Calculated properties

Task: estimate the r2SCAN result for CaPd2Ge (space group Cmcm, #63).
Answer: ΔHf -0.7 eV/atom

Q: What does r2SCAN give for Ni4ZnSn (space group C2/m, #12)?
A: The Ni 3d PDOS at EF (states/eV/Ni atom) is 0.71, the Zn 3d PDOS at EF (states/eV/Zn atom) is 0.017, the Sn 5s PDOS at EF (states/eV/Sn atom) is 0.079 and the Sn 5p PDOS at EF (states/eV/Sn atom) is 0.28.

Q: What does HSE06 give for CaLaAgTe3 (space group P21/m, #11)?
A: The calculated VBM–CBM gap is 1.2 eV.

Q: What does r2SCAN give for W2B3 (space group Imm2, #44)?
A: The lightness in the CIE L*a*b* color space is 78, the CIELAB a* is 0.00, the color parameter b* is 10 and the C* is 10.

Q: What does HSE06 give for TiRhAs (space group Pnma, #62)?
A: The calculated VBM–CBM gap is 0.0 eV.

Q: What does r2SCAN give for Ag2ZnIn (space group P4mm, #99)?
A: The shortest Ag–Zn bond length is 2.73 Å and the shortest Ag–In bond length is 2.88 Å.

Task: estimate the r2SCAN result for Ba4Mg3 (space group R-3m).
Answer: shortest Ba–Mg bond length 3.68 Å

Task: estimate the r2SCAN result for Zintl phase sodium thallide.
Answer: imaginary part of the interband dielectric function at 3 eV 8.6 and imaginary part of the interband dielectric function at 5 eV 2.4

Task: estimate the r2SCAN result for YPd4Pt (space group C2/m).
Answer: DOS at EF with SOC 0.45 per eV per atom

Q: What does r2SCAN shifted to the HSE06 gap give for Cs3AgF5 (space group P4/mbm)?
A: The RI (long-wavelength limit) is 1.57, the high-frequency dielectric constant ε∞ is 2.45, the refractive index n (λ = 589 nm) is 1.59, the Δn (long-wavelength limit) is 0.025, the Δn(589 nm) is 0.031 and the Abbe number is 38.

Task: estimate the r2SCAN result for Ni2PtCu2Zn2 (space group C2/m).
Answer: ΔHf -0.2 eV/atom

Task: estimate the r2SCAN result for MgTaCoRu (space group F-43m).
Answer: imaginary part of the interband dielectric function at 0.5 eV 56, imaginary part of the interband dielectric function at 0.75 eV 45, imaginary part of the interband dielectric function at 1 eV 37, imaginary part of the interband dielectric function at 1.25 eV 28, imaginary part of the interband dielectric function at 1.5 eV 24 and imaginary part of the interband dielectric function at 2 eV 24